DFT results

Within PET-OMat-S (machine-learned potential), BaMg<sub>2</sub>AuZn [I4mm] (remark: without LO-TO splitting) is found to have an ω<sub>max</sub>(Γ) of 215 1/cm.

Within r2SCAN+rVV10, the (001) surface of cotunnite-type MnF2 [Pnma] (3.4 Å film) (remark: not the ground state) is found to have an electron affinity of 3.04 eV.

A (110) film of BaPdS2 (about 11 Å thick, with Sr for the outermost Ba) was studied in DFT-HSE06, where its computed E<sub>g</sub> (direct) equals 1.615 eV.

TiSi2-type RuAl<sub>2</sub> was studied in WC, where its computed energy separation between the highest filled and lowest empty states equals 0.084 eV.

The (101) face of Pd<sub>4</sub>Si [P4/nbm] (9.1 Å thick layer) was studied in MS-B86bl, where its work function Φ equals 4.57 eV.

CuIrS<sub>2</sub> [P2<sub>1</sub>/m] was studied in vdW-DF2 (remark: doubtful), where its harmonic mean of the directional hole effective masses equals 0.816 mₑ.

Fe2PdB2 [P4/mbm] was studied in revTPSS, where its net magnetization equals 0.88 μB/atom.

A sheet of Te2Se [R3m] (1 layer) was studied in r2SCAN+D4 (remark: doubtful), where its electron affinity equals 4.93 eV.

Within DFT-PBEsol, YNiP<sub>2</sub> [I-4m2] (remark: without LO-TO splitting) is found to have an ω<sub>max</sub>(Γ) of 391 1/cm.

The (10-10) face of IrNi<sub>5</sub> [P-62m] (7.5 Å thick layer) was studied in DFT (LDA), where its density of states N(E) averaged over approximately E<sub>F</sub> ± 0.2 eV equals 1.744 states/eV per atom, its spin polarization near the Fermi level equals -40.90 % and its largest on-site spin moment equals 0.755 Bohr magnetons.

As measured, MoTe2 (P63/mmc) has an ionisation energy of 4.9 eV ((0001) face, photoemission). Within DFT-HSE06, a 2D slab of MoTe<sub>2</sub> [P-6m2] (3-layer-thick film) (remark: doubtful) is found to have an ionisation energy of 5.17 eV.

Within DFT-PBEsol, the (100) face of GaI<sub>2</sub> [C2] (20.6 Å thick layer) is found to have an ionisation energy of 6.29 eV.

SrCa<sub>2</sub>CuF<sub>8</sub> [P-1] was studied in DFT-PBEsol, where its computed largest energy gap near the Fermi level equals 3.425 eV and its computed energy separation between the highest filled and lowest empty states equals 1.264 eV.

Within DFT-r2SCAN, a neutral Cu interstitial in NaAg2SbBr6 [R3] (30-atom cell, from the pure elements) is found to have an E<sub>f</sub> of 1.59 eV.

Within DFT-PBEsol, the (100) face of LaRhPdSbAs [P4/nmm] (17.9 Å thick layer) is found to have a work function Φ of 4.17 eV.

The (110) face of Ba<sub>2</sub>CaFeO<sub>6</sub> [Fm-3m] (5.8 Å thick layer) was studied in DFT-PBEsol, where its ionisation energy equals 4.46 eV.